Simulation summary

Calculations on Pb3SnO6 (space group R-3, No. 148) with LDA (remark: doubtful: it includes the strain energy of another functional's geometry) yield a formation energy of -1.32 eV/atom. Calculations on Al2GaB3N6 (space group P31m, No. 157) with PET-OMat-S (machine-learned potential) yield a formation energy of -0.81 eV/atom. With HSE, we obtain for Pb2SSe (space group Cm, No. 8) (remark: doubtful: it includes the strain energy of another functional's geometry) a formation energy of -0.58 eV/atom. With vdW-DF2, we obtain for Mg2Hg2Zn3S7 (space group Cm, No. 8) (remark: doubtful: it includes the strain energy of another functional's geometry) a formation energy of -0.88 eV/atom. Calculations on Ca2ScBiO6 (space group P21/c, No. 14) with SevenNet-l3i5+D3(BJ) (machine-learned potential) yield a formation energy of -2.57 eV/atom. Calculations on a 2D sheet of Sc2S3 (space group P-3m1, No. 164) (1-layer) with rMS-RPBEl (remark: doubtful: it includes the strain energy of another functional's geometry) yield a formation energy of -1.86 eV/atom. With BLYP, we obtain for Cu5PdAu6In4 (space group Fmmm, No. 69) (remark: doubtful: it includes the strain energy of another functional's geometry) a formation energy of 0.03 eV/atom. Calculations on NaCd2InS4 (space group I-42m) with r2SCAN+SOC (remark: doubtful: it includes the strain energy of another functional's geometry) yield a formation energy of -0.95 eV/atom. Calculations on CuVO3 (space group Cm) with GGA-PBEsol yield a formation energy of -1.74 eV/atom. Calculations on Hf2Se3 (space group R-3, No. 148) with HSE (remark: doubtful: it includes the strain energy of another functional's geometry) yield a formation energy of -1.42 eV/atom. With r²SCAN, we obtain for CsNaHgTe2 (space group I-4m2, No. 119) a formation energy of -0.88 eV/atom. Calculations on PrAu2Si2 (space group I4/mmm, No. 139) with r²SCAN (remark: doubtful: it includes the strain energy of another functional's geometry) yield a formation energy of -0.71 eV/atom.